{"compound": "CuTe8Ti4", "space_group": "F-43m, no. 216", "method": "r²SCAN", "density [g/cm3]": 5.986, "mean nearest-neighbor separation [Å]": 2.667, "cell length a [Å]": 11.23, "mean Ti-site bond distance (CN = 6) [Å]": 2.792}